Computed values

diffusion of the Al vacancy in bulk CsCl-type NiAl / RPBE (remark: not checked against measurements) / migration energy: 1.65 eV
Mo vacancy on Si-terminated A15 Mo3Si(210), bulk-truncated surface, most stable termination / DFT-PBEsol (remark: the same calculation in r2SCAN missed its lab check on pure metals' adatoms; this ideal face wouldn't be stable in equilibrium) / migration barrier along [001]: 1.63 eV
alpha-quartz GeO2, interstitial As (As(i)) diffusion, path: the lowest for long-range travel along one line, charge +3 / DFT-PBEsol (remark: not checked against measurements) / migration barrier: 0.79 eV
face-centered cubic Ir, diffusion of the Re(Ir)-V(Ir) complex, path: the lowest for long-range travel / RPBE / migration barrier: 3.19 eV
diffusion of the Ir self-interstitial along the Σ3 (111)[1-10] symmetric tilt grain boundary in CsCl-type IrAl / DFT-PBEsol (remark: not checked against measurements) / migration barrier along [1-10]: 2.82 eV / migration barrier along [11-2]: 2.82 eV / excess migration barrier over bulk for the easiest direction: 2.20 eV / migration barrier in the easiest direction minus the bulk's, plus the segregation energy: -6.33 eV
InGaZnO4 (P2/m), Co migration by the interstitial mechanism, with its cations ordered, path: the lowest for long-range travel along one line, charge +2 / DFT-PBEsol (remark: not checked against measurements) / migration barrier: 0.33 eV
diffusion of the Ni vacancy along the coincidence interface of NiAl(110) with Ru(0001), 8:15 interface supercell, azimuthal rotation 30°, misfit strain of -0.2% and -2.2% taken up by Ru / DFT-r2SCAN (remark: this method missed its lab check; an idealized interface; may depend on the cell's width) / migration barrier along [1-10]: 1.78 eV / excess migration barrier over bulk for the easiest direction: -1.01 eV / migration barrier in the easiest direction minus the bulk's, plus the segregation energy: -1.44 eV
WC (P-6m2), vacancy-assisted Si migration, occupying the W lattice site, associated with a missing W atom / HSE06 on r2SCAN geometries (remark: not checked against measurements; a hybrid on so coarse a k-mesh is unreliable in a metal; activation energies built on it missed their lab check) / activation energy for migration within the (001) plane: 3.46 eV
wurtzite ZnO, diffusion of the N(O)-V(O) complex, path: the lowest for long-range travel within one plane, charge +1 / DFT-PBEsol (remark: not checked against measurements) / migration barrier: 1.43 eV
Nb4N3 (I4/mmm), Co migration by the vacancy mechanism, on Nb's site, paired with a vacancy of Nb / RPBE on r2SCAN geometries (remark: not checked against measurements; a lower path may be missing; activation energies built on it missed their lab check) / activation energy for migration within the (001) plane: 2.96 eV / Em (3D), upper bound: 3.13 eV / energy of the highest solute–vacancy exchange transition state above the lowest-energy solute–vacancy pair: 0.84 eV
Ta2AlC (P63/mmc), interstitial Cu (Cu(i)) diffusion / RPBE on r2SCAN geometries (remark: not checked against measurements) / activation energy for migration within the (001) plane: 0.78 eV / Em (3D), upper bound: 7.76 eV / E_sol of Cu at the highest saddle point (μ_Cu = E_bulk): 1.59 eV
Mo2N (I41/amd), Au migration by the interstitial mechanism / DFT-r2SCAN (remark: not checked against measurements; the host's order may not be its lowest; the perfect host can distort, which makes this less sure; a lower, rearranged form of the interstitial may be missing; the whole cell distorts, so it may depend on the cell's size) / activation energy for migration within the (001) plane: 1.85 eV / migration energy for three-dimensional diffusion: 2.16 eV / E_sol of Au at the highest saddle point (μ_Au = E_bulk): 7.49 eV